First-principles data

Task: estimate the r²SCAN result for a Na atom occupying a Si lattice site (NaSi) in orthorhombic silicon carbodiimide nitride (space group Aea2).
Answer: closest sodium–nitrogen distance, charge state -2 2.25 Å, displacement of Na from the lattice site in charge state -2 0.94 Å, closest sodium–nitrogen distance, charge state -3 2.23 Å and displacement of Na from the lattice site in charge state -3 0.77 Å

Q: What does HSE06 give for a Na atom occupying an Al lattice site (NaAl) in monoclinic Al7BN8 (space group Cm) (alloy with ordered site occupancy, 4b crystallographic site with 4 adjacent nitrogen atoms, 1.90 Å away on average) (remark: this charge state isn't settled)?
A: The closest sodium–nitrogen distance, charge state -2 is 2.13 Å and the displacement of Na from the lattice site in charge state -2 is 0.10 Å.